Computed values

[DFT-r2SCAN] InZrNi2 [Pmma, #51]: reflectance at 450 nm = 52 %, reflectance at 550 nm = 55 %, reflectance at 633 nm = 59 %, reflectance at 650 nm = 60 %
[DFT-r2SCAN] ZnAuAgBa2 [P2_1/m, #11]: reflectance at 450 nm = 47 %, reflectance at 550 nm = 59 %, reflectance at 633 nm = 60 %, reflectance at 650 nm = 61 %
[DFT-r2SCAN] WSc2Si2 [P4/mbm, #127]: reflectance at 450 nm = 49 %, reflectance at 550 nm = 48 %, reflectance at 633 nm = 47 %, reflectance at 650 nm = 47 %
[DFT-r2SCAN] Zn3Hf [Cmcm, #63]: reflectance at 450 nm = 50 %, reflectance at 550 nm = 54 %, reflectance at 633 nm = 56 %, reflectance at 650 nm = 56 %
[DFT-r2SCAN] ZnSrSi [P6_3/mmc, #194]: reflectance at 450 nm = 35 %, reflectance at 550 nm = 49 %, reflectance at 633 nm = 50 %, reflectance at 650 nm = 50 %
[DFT-r2SCAN] AuCuY2 [Amm2, #38]: reflectance at 450 nm = 43 %, reflectance at 550 nm = 60 %, reflectance at 633 nm = 64 %, reflectance at 650 nm = 65 %
[DFT-r2SCAN] InTaSe2 [P-6m2]: reflectance at 450 nm = 37 %, reflectance at 550 nm = 41 %, reflectance at 633 nm = 32 %, reflectance at 650 nm = 32 %
[DFT-r2SCAN] Ga2AgPdSr [P4/nmm, #129]: reflectance at 450 nm = 58 %, reflectance at 550 nm = 74 %, reflectance at 633 nm = 76 %, reflectance at 650 nm = 76 %
[DFT-r2SCAN] ZnAu4Cu5 [C2/m, #12]: reflectance at 450 nm = 49 %, reflectance at 550 nm = 63 %, reflectance at 633 nm = 76 %, reflectance at 650 nm = 80 %
[DFT-r2SCAN] PtRhRu [Imm2, #44]: reflectance at 450 nm = 76 %, reflectance at 550 nm = 79 %, reflectance at 633 nm = 79 %, reflectance at 650 nm = 80 %
[DFT-r2SCAN] La3PdPt2Sn3 [P-62m]: reflectance at 450 nm = 45 %, reflectance at 550 nm = 50 %, reflectance at 633 nm = 56 %, reflectance at 650 nm = 58 %
[r2SCAN+rVV10] Ag2PS5 [Cm, #8]: reflectance at 450 nm = 19 %, reflectance at 550 nm = 21 %, reflectance at 633 nm = 18 %, reflectance at 650 nm = 18 %
[DFT-r2SCAN] SnAu12Ag3 [P4/mmm, #123]: reflectance at 450 nm = 52 %, reflectance at 550 nm = 63 %, reflectance at 633 nm = 82 %, reflectance at 650 nm = 84 %
[DFT-r2SCAN] Y2IrZn16 [R3m]: reflectance at 450 nm = 58 %, reflectance at 550 nm = 56 %, reflectance at 633 nm = 59 %, reflectance at 650 nm = 61 %
[DFT-r2SCAN] AlZn3Au4 [I4/mmm, #139]: reflectance at 450 nm = 72 %, reflectance at 550 nm = 70 %, reflectance at 633 nm = 70 %, reflectance at 650 nm = 70 %
[DFT-r2SCAN] Pd4Mg3Sc2 [P-3m1, #164]: reflectance at 450 nm = 39 %, reflectance at 550 nm = 47 %, reflectance at 633 nm = 54 %, reflectance at 650 nm = 57 %